Calculated properties

When YCuO3 (space group Pnma) is calculated with r2SCAN, the root-mean-square displacement of yttrium atoms along a at 298 K is 0.067 Å, the r.m.s. amplitude of vibration of yttrium parallel to the b axis at 298 K is 0.064 Å, the r.m.s. amplitude of thermal vibration of Y along the c-axis at T = 298 K is 0.070 Å, the root-mean-square displacement of copper atoms along a at 298 K is 0.077 Å, the r.m.s. amplitude of vibration of copper parallel to the b axis at 298 K is 0.059 Å and the r.m.s. amplitude of thermal vibration of Cu along the c-axis at T = 298 K is 0.063 Å.